Simulation summary

Within r2SCAN+U and PBEsol+U, VLaOS2 (C2/m, monoclinic) is found to have an optical dielectric constant of 8.85, an ionic contribution to the dielectric constant of 11.1, an index of refraction of 2.98, a Δn of 0.252, a reflectance R (hν < Eg) of 0.247 and an optical polarizability of 15.3 Å³ per formula unit.